DFT results

Q: What does WC give for Ti at the Rh position (Ti(Rh)) (12-fold site) in Rh2Al5 in P63/mmc (substituted fraction x = 1/8)?
A: The density of electronic states g(E) within roughly 0.4 eV on either side of the Fermi level is 0.337 states/eV per atom.

Task: estimate the BEEF-vdW result for a neutral Mg vacancy in MgPd2Ga in P4/mmm (32-atom cell).
Answer: density of electronic states g(E) within roughly 0.4 eV on either side of the Fermi level 0.380 states/eV per atom

Q: What does optB88-vdW give for Hf2ZrTi5N8 in R3m?
A: The density of electronic states g(E) within roughly 0.4 eV on either side of the Fermi level is 0.390 states/eV per atom.

Q: What does DFT-HSE06 give for a neutral Ga vacancy (V(Ga)) in ZrAuGa in P3m1 (supercell size: 54 atoms)?
A: The density of electronic states g(E) within roughly 0.4 eV on either side of the Fermi level is 0.244 states/eV per atom.